DFT results

| compound | space group | functional | electron density of states mass [m_e] | effective density of conduction states at 300 K [per cm³] | distance to the next conduction band [eV] | hole mass [m_e] | hole density of states mass [m_e] | effective density of valence states at 300 K [per cm³] |
|---|---|---|---|---|---|---|---|---|
| monoclinic ordered Rb0.5K1.5ZnPb | Pm | r2SCAN meta-GGA | 0.81 | 1.8e+19 | 0.14 | 0.99 | 1.2 | 3.2e+19 |